We ran r2SCAN on Ga2 Mg1 Ni2 in P-3m1, #164 (remark: metallic, and in good metals electrons carry most of the heat) and found that its bulk over shear modulus is 2.13, its longitudinal sound speed is 5.34 km/s, its transverse sound speed is 2.87 km/s, its mean sound speed is 3.20 km/s, its Debye temperature is 392 K and its minimum lattice thermal conductivity is 1.0 W/(m K). When La8AuAl2 in C2/m is calculated with r2SCAN (remark: metallic, and in good metals electrons carry most of the heat), the bulk over shear modulus is 2.57, the longitudinal sound speed is 2.98 km/s, the transverse sound speed is 1.51 km/s, the mean sound speed is 1.69 km/s, the Debye temperature is 159 K and the minimum lattice thermal conductivity is 0.33 W/(m K).